1. inward diffusive transport of carbon at the stepped (211)-oriented Rh surface, 1.4 C atoms/nm², from its most stable site on the surface to that up to 2.15 Å deep: rev-vdW-DF2 + harmonic transition-state theory (remark: this method missed its lab check) base-10 logarithm of the rate constant in s⁻¹ at 200 °C -3.6, base-10 logarithm of the rate constant in s⁻¹ at 300 °C -0.7, base-10 logarithm of the rate constant in s⁻¹ at 400 °C 1.3